DFT results

r²SCAN ΔSCF on r²SCAN+rVV10 geometries run on dehydrated amorphous SiO2 with strained, exposed Si sites and 1.4 free OH/nm², C atom (bonded to 2 O and C) of intact adsorbed acetic acid, adsorbed at an areal density of 0.69/nm² (remark: its lab check passed, but had no case like this; one small patch, and a learned potential made the glass; the surface is metastable, as it has a lower form; at best metastable, as a reacted form is lower; less sure, as electrons probably drifted into a level that the hole pulls down) finished: core-level C 1s binding energy (from the vacuum level of the adsorbate-free surface, calibrated to one measured line) = 296.24 eV
ωB97M-V//ωB97X-D3(BJ) run on gaseous Sc(NH2), name: amidoscandium (remark: not checked against measurements) finished: vertical electron affinity = 0.28 eV, adiabatic electron affinity = 0.43 eV
optB88-vdW//r²SCAN+rVV10 run on clean Mo(110), Mo(CO)6 adsorbed on a full inhibitor layer of pivalic acid (bound by tBuCOOH → C5H9O* + O* + ½ H2; 2.6 per nm²), less one molecule per cell,, surface cell area 1.54 nm² (remark: not checked against measurements) finished: molecular adsorption energy (negative if bound) = -0.94 eV
LC-ωPBE-D3(BJ)/SMD//B3LYP-D4 run on wet-etch step in which aqueous OH⁻ breaks the Ga-As bond of the GaAs cluster model Ga(OH)2(H2O)-AsH2, reactants plus 6 explicit H2O, etchant conc. 1 M, hydrolysis route (remark: this method missed its lab check; no saddle was found, so a constrained structure stands in for it; includes the metal's uptake of water; the metal may hold too few waters) finished: Gibbs energy of the first transition state relative to the separated reactants (Ga-As breaks, 25 °C) = 21.4 kJ/mol